## β-NiH
DFT (r2SCAN) results
ρ: 7.96 g/cm^3
cohesive energy of the solid: 3.50 eV/atom
DOS at EF: 0.368 per eV per atom

## LaHg2F7 [Immm]
DFT (r2SCAN) results
computed band-gap energy: 1.99 eV